Crystal  Space group  Case  Functional  Result
half-Heusler titanium cobalt antimonide  -  -1.2% strain applied along the [110] axis  r2SCAN meta-GGA  lowest optical phonon frequency at Γ (imaginary shown as negative) 235.6 cm^-1; direction-averaged optical dielectric constant 18.39; zero-frequency electronic refractive index (directional average) 4.288
tetragonal KLaHf2Se6  No. 123  -  GGA-PBEsol  lowest optical phonon frequency at Γ (imaginary shown as negative) -83.07 cm^-1
SnGeHfSiO8  Imm2  -  SevenNet-l3i5 (machine-learned potential)  lowest optical phonon frequency at Γ (imaginary shown as negative) 68.43 cm^-1
trigonal Nb3VC3Si  No. 156  -  PET-OMAD-S (machine-learned potential)  lowest optical phonon frequency at Γ (imaginary shown as negative) 64.50 cm^-1